Calculated properties

Q: What does RPA@r²SCAN give for CuIn [P63/mmc]?
A: The formation energy from the elements is 0.03 eV/atom.

Q: What does r²SCAN give for Pd₃Si [C2/m, no. 12]?
A: The formation energy from the elements is -0.54 eV/atom.
As measured, Pd3Si (Pnma) has a formation enthalpy of -253 kJ/mol, or -0.655 eV/atom (298 K).